Computed values

Within HSE06-D3(BJ)//r2SCAN+rVV10, the reaction Al* + 3 F* + HNMe2(g) → Al vacancy + AlF2(NMe2)(g) + HF(g) at a top Al atom (originally bonded to 5 F) on α-AlF3(11-20) slab (surface area of 1.39 nm² per cell) (remark: r2SCAN+rVV10 missed its lab check on which materials etch) is found to have an overall reaction energy per atom removed of 4.74 eV.
The reaction Sn* + 4 F* + 3 Hhfac(g) → Sn vacancy + SnF(hfac)3(g) + 3 HF(g) at a top Sn atom (originally bonded to 5 O and 1 F) on fluorinated rutile SnO2(110), with 9.3 F per nm² (1.29 nm² cell) was studied in rev-vdW-DF2//r2SCAN+rVV10 (remark: r2SCAN+rVV10 missed its lab check on which materials etch; sensitive to the slab's thickness), where its overall reaction energy per atom removed equals 4.49 eV.
The reaction Zr* + 4 F* + 2 Sn(acac)2(g) → ZrF2(acac)2(g) + 2 SnF(acac)(g) at the added Zr atom (originally bonded to 6 F) on β-ZrF4(100) with one added ZrF4 unit (1.54 nm² cell) was studied in RPBE//r2SCAN+rVV10 (remark: r2SCAN+rVV10 missed its lab check on which materials etch), where its overall reaction energy per atom removed equals -1.03 eV.
The reaction Hf* + 4 F* + 4 HCOOH(g) → Hf vacancy + Hf(HCOO)4(g) + 4 HF(g) at a top Hf atom (originally bonded to 6 F) on amorphous-phase HfF4 (surface area of 1.39 nm² per cell) was studied in rev-vdW-DF2//r2SCAN+rVV10 (remark: r2SCAN+rVV10 missed its lab check on which materials etch; one site of one small amorphous model), where its overall reaction energy per atom removed equals 3.14 eV.
The reaction La* + 3 F* + 3 C2H6(g) → La vacancy + La(C2H5)3(g) + 3 HF(g) at a top La atom (originally bonded to 9 F) on (0001) LaF3 (surface area of 1.33 nm² per cell) was studied in HSE06-D3(BJ)//r2SCAN+rVV10 (remark: r2SCAN+rVV10 missed its lab check on which materials etch), where its overall reaction energy per atom removed equals 13.91 eV.
Within r2SCAN+rVV10, the etch reaction Co(s) + HCOOH(g) → Co(HCOO)(g) + 0.5 H2(g) of Co bulk (space group P63/mmc) is found to have an overall reaction energy per atom removed of 3.60 eV.
Within rev-vdW-DF2//r2SCAN+rVV10, the reaction Al* + 3 F* + H2(g) → Al vacancy + AlHF2(g) + HF(g) at a top Al atom (originally bonded to 4 F and 2 O) on amorphous-phase AlOF (reconstructed surface, 1.39 nm² cell) (remark: r2SCAN+rVV10 missed its lab check on which materials etch; one site of one small amorphous model) is found to have an overall reaction energy per atom removed of 6.19 eV.
Within RPBE//r2SCAN+rVV10, the etch reaction Cu(s) + HCl(g) + PF3(g) → CuCl(PF3)(g) + 0.5 H2(g) of Cu bulk (space group Fm-3m) (remark: only r2SCAN+rVV10 has a lab check's verdict) is found to have an overall reaction energy per atom removed of 0.09 eV.
The etch reaction CuCl2(s) + CH3CN(g) → CuCl2(CH3CN)(g) of CuCl2 bulk phase (space group C2/m) was studied in RPBE//r2SCAN+rVV10 (remark: only r2SCAN+rVV10 has a lab check's verdict), where its overall reaction energy per atom removed equals 0.01 eV.
Within rev-vdW-DF2//r2SCAN+rVV10, the reaction In* + 3 F* + SiBr4(g) → In vacancy + InF2Br(g) + SiFBr3(g) at a top In atom (originally bonded to 6 F) on (01-12) InF3 (surface area of 1.17 nm² per cell) (remark: r2SCAN+rVV10 missed its lab check on which materials etch) is found to have an overall reaction energy per atom removed of 2.96 eV.
The etch reaction Ag(s) + HI(g) + PMe3(g) → AgI(PMe3)(g) + 0.5 H2(g) of Ag bulk (space group Fm-3m) was studied in r2SCAN+rVV10, where its overall reaction energy per atom removed equals -0.45 eV.
Within RPBE//r2SCAN+rVV10, the reaction Ni* + 2 Cl* + 2 NMe3(g) → Ni vacancy + NiCl2(NMe3)2(g) at a top Ni atom (originally bonded to 5 Cl) on (10-14) NiCl2 (surface area of 1.44 nm² per cell) (remark: not checked against measurements) is found to have an overall reaction energy per atom removed of 0.24 eV.
Within HSE06-D3(BJ)//r2SCAN+rVV10, the reaction In* + 3 F* + 2 Ga(NMe2)3(g) → In vacancy + InF(NMe2)2(g) + 2 GaF(NMe2)2(g) at a top In atom (originally bonded to 3 O and 3 F) on fluorinated bixbyite In2O3(111), with 3.4 F per nm² (1.78 nm² cell) (remark: r2SCAN+rVV10 missed its lab check on which materials etch) is found to have an overall reaction energy per atom removed of 5.65 eV.
Within ωB97M-V//r2SCAN+rVV10, the reaction Ga* + 3 F* + HCl(g) → Ga vacancy + GaF2Cl(g) + HF(g) at a top Ga atom (originally bonded to 5 F) on five-coordinate site of GaF3(01-12) (surface area of 2.01 nm² per cell) (remark: r2SCAN+rVV10 missed its lab check on which materials etch) is found to have an overall reaction energy per atom removed of 4.12 eV.
Within ωB97M-V//r2SCAN+rVV10, the reaction Zr* + 4 F* + 3 SiH4(g) → Zr vacancy + ZrH3F(g) + 3 SiH3F(g) at a top Zr atom (originally bonded to already come out onto the surface, 6.4 Å from its site, and has 6 F) on fluorinated monoclinic ZrO2(-111), with 18.0 F per nm² (in a rebuilt form of the surface, 1.33 nm² cell) (remark: r2SCAN+rVV10 missed its lab check on which materials etch; the surface has many rebuilt forms, and lower ones may exist; the surface is metastable, as it has a lower form) is found to have an overall reaction energy per atom removed of 5.94 eV.
Within ωB97M-V//r2SCAN+rVV10, the etch reaction MgCl2(s) + 2 Hhfac(g) → Mg(hfac)2(g) + 2 HCl(g) of bulk MgCl2 (space group R-3m) (remark: only r2SCAN+rVV10 has a lab check's verdict) is found to have an overall reaction energy per atom removed of 1.24 eV.
The reaction Al* + 3 F* + 2 C2H6(g) → Al vacancy + AlF(C2H5)2(g) + 2 HF(g) at a top Al atom (originally bonded to 2 O and 2 F) on a-Al2O3 surface, F surface density 7.2 nm⁻² (surface area of 1.11 nm² per cell) was studied in HSE06-D3(BJ)//r2SCAN+rVV10 (remark: r2SCAN+rVV10 missed its lab check on which materials etch; one patch of a glass that a learned potential made; the surface is metastable, as it has a lower form), where its overall reaction energy per atom removed equals 6.96 eV.
Within rev-vdW-DF2//r2SCAN+rVV10, the etch reaction MgF2(s) + 2 NH3(g) → MgF2(NH3)2(g) of MgF2 bulk phase (space group P42/mnm) (remark: only r2SCAN+rVV10 has a lab check's verdict) is found to have an overall reaction energy per atom removed of 1.73 eV.
The reaction Zn* + 2 HCl(g) + 2 NH3(g) → Zn vacancy holding 2 H + ZnCl2(NH3)2(g) at a top Zn atom (originally bonded to 3 O) on clean w-ZnO(10-10) (surface area of 1.34 nm² per cell) was studied in HSE06-D3(BJ)//r2SCAN+rVV10 (remark: not checked against measurements), where its overall reaction energy per atom removed equals -2.93 eV.
The etch reaction ZnF2(s) + 2 pyridine(g) → ZnF2(py)2(g) (py = pyridine) of bulk ZnF2 (space group P42/mnm) was studied in HSE06-D3(BJ)//r2SCAN+rVV10 (remark: only r2SCAN+rVV10 has a lab check's verdict), where its overall reaction energy per atom removed equals 0.54 eV.
Within HSE06-D3(BJ)//r2SCAN+rVV10, the reaction Zr* + 4 F* + Hacac(g) → ZrF3(acac)(g) + HF(g) at the added Zr atom (originally bonded to 6 F) on β-ZrF4(100) with one additional formula unit of ZrF4 (surface area of 1.54 nm² per cell) (remark: r2SCAN+rVV10 missed its lab check on which materials etch) is found to have an overall reaction energy per atom removed of 1.40 eV.
Within r2SCAN+rVV10, the reaction Sc* + 3 F* + HBr(g) → Sc vacancy + ScF2Br(g) + HF(g) at a top Sc atom (originally bonded to 5 F) on five-coordinate site of ScF3(100) (surface area of 1.62 nm² per cell) (remark: this method missed its lab check on which materials etch; the vacancy's form may be peculiar to r2SCAN+rVV10) is found to have an overall reaction energy per atom removed of 5.47 eV.
The etch reaction Rh(s) + 2 HCl(g) + 2 PMe3(g) → RhCl2(PMe3)2(g) + H2(g) of Rh bulk (space group Fm-3m) was studied in RPBE//r2SCAN+rVV10 (remark: only r2SCAN+rVV10 has a lab check's verdict), where its overall reaction energy per atom removed equals -1.08 eV.
Within ωB97M-V//r2SCAN+rVV10, the reaction Ga* + 3 F* + 2 CH3SH(g) → Ga vacancy + GaF(SCH3)2(g) + 2 HF(g) at a top Ga atom (originally bonded to 3 F and 2 O) on fluorinated β-Ga2O3 (010) surface with an F coverage of 11.6 nm⁻² (surface area of 1.37 nm² per cell) (remark: r2SCAN+rVV10 missed its lab check on which materials etch; the surface is metastable, as it has a lower form) is found to have an overall reaction energy per atom removed of 4.52 eV.
The etch reaction CuI(s) + HNMe2(g) → Cu(NMe2)(g) + HI(g) of CuI bulk phase (space group F-43m) was studied in rev-vdW-DF2//r2SCAN+rVV10 (remark: only r2SCAN+rVV10 has a lab check's verdict), where its overall reaction energy per atom removed equals 3.98 eV.
Within HSE06-D3(BJ)//r2SCAN+rVV10, the etch reaction CdF2(s) + CH3COOH(g) → CdF(CH3COO)(g) + HF(g) of CdF2 bulk phase (space group Fm-3m) (remark: only r2SCAN+rVV10 has a lab check's verdict) is found to have an overall reaction energy per atom removed of 2.61 eV.
Within HSE06-D3(BJ)//r2SCAN+rVV10, the reaction Ti* + 4 F* + 2 Sn(acac)2(g) → Ti vacancy + TiF2(acac)2(g) + 2 SnF(acac)(g) at a top Ti atom (originally bonded to 4 O and 2 F) on anatase TiO2(101) covered with 10.3 F per nm² (surface area of 1.16 nm² per cell) (remark: r2SCAN+rVV10 missed its lab check on which materials etch) is found to have an overall reaction energy per atom removed of 3.13 eV.
Within RPBE//r2SCAN+rVV10, the reaction Y* + 3 Hhfac(g) → Y vacancy holding 3 H + Y(hfac)3(g) at a top Y atom (originally bonded to 5 O) on clean Y2O3(111) slab with the bixbyite structure (surface area of 1.94 nm² per cell) (remark: r2SCAN+rVV10 missed its lab check on which materials etch) is found to have an overall reaction energy per atom removed of -1.95 eV.
The reaction Hf* + 4 Htfac(g) → Hf vacancy holding 4 H + Hf(tfac)4(g) (tfac = trifluoroacetylacetonate) at a top Hf atom (originally bonded to 5 O) on adsorbate-free amorphous HfO2 (surface area of 1.19 nm² per cell) was studied in rev-vdW-DF2//r2SCAN+rVV10 (remark: r2SCAN+rVV10 missed its lab check on which materials etch; one patch of a glass that a learned potential made), where its overall reaction energy per atom removed equals -3.66 eV.
Within ωB97M-V//r2SCAN+rVV10, the reaction Ni* + 2 F* + Al(CH3)3(g) → Ni vacancy + NiF(CH3)(g) + AlF(CH3)2(g) at a top Ni atom (originally bonded to 5 F) on NiF2(110) (1.20 nm² cell) (remark: r2SCAN+rVV10 missed its lab check on which materials etch) is found to have an overall reaction energy per atom removed of 4.74 eV.
The etch reaction CuCl(s) + 2 CNCH3(g) → CuCl(CNCH3)2(g) of bulk CuCl (space group F-43m) was studied in HSE06-D3(BJ)//r2SCAN+rVV10 (remark: only r2SCAN+rVV10 has a lab check's verdict), where its overall reaction energy per atom removed equals -0.29 eV.
The reaction Co* + 2 Cl* + 2 CH4(g) → Co(CH3)2(g) + 2 HCl(g) at the added Co atom (originally bonded to 4 Cl) on (10-14) surface of CoCl2 with one extra CoCl2 unit (surface area of 1.49 nm² per cell) was studied in RPBE//r2SCAN+rVV10 (remark: r2SCAN+rVV10 missed its lab check on which materials etch; its electronic state is in doubt), where its overall reaction energy per atom removed equals 4.17 eV.